Simulation summary

MoO2Cl2 adsorbed on Si-terminated Mo3Si(110) precovered with 17.7 Mo per nm² (1.35 nm² cell) was studied in optB88-vdW//rev-vdW-DF2 (remark: the same calculation in rev-vdW-DF2 missed its lab check on clean surfaces; an adsorbed state may be short-lived; it may split as it lands), where its adsorption energy, with more negative values meaning stronger binding equals -7.31 eV.
Within rev-vdW-DF2, AlI3 adsorbed on Al-terminated θ-CuAl2(001) precovered with 2.2 Me-amd per nm² (1.83 nm² cell, Me-amd: N,N'-dimethylacetamidinate) (remark: this method missed its lab check on clean surfaces; the layer rearranges into a higher form than its reference, and a lower one may exist; the layer has a lower arrangement that the search missed) is found to have an adsorption energy, with more negative values meaning stronger binding of -2.52 eV.
Within optB88-vdW//rev-vdW-DF2, adsorbed SiH4 on CoSi(100) (mixed Co/Si termination, PF3 precoverage 4.3 nm⁻²) (1.17 nm² cell) (remark: the same calculation in rev-vdW-DF2 missed its lab check on clean surfaces) is found to have an adsorption energy, with more negative values meaning stronger binding of -1.01 eV.
AlFI2 adsorbed on Al-terminated D023-ZrAl3(110) was studied in optB88-vdW//rev-vdW-DF2 (remark: the same calculation in rev-vdW-DF2 missed its lab check), where its adsorption energy, with more negative values meaning stronger binding equals -2.60 eV and its formation energy ΔEf with respect to solid aluminum and gaseous HF, HI and H2 equals -5.91 eV.